Simulation summary

ordered WS₀.₅Se₁.₅ (space group P3m1, no. 156) | PBE+D3(BJ) | E_form: -0.65 eV atom⁻¹